First-principles data

rhombohedral Zn3Be2Se5 (space group No. 160) / GGA-PBEsol (remark: without LO-TO splitting) / ω_max(Γ) 539 cm^-1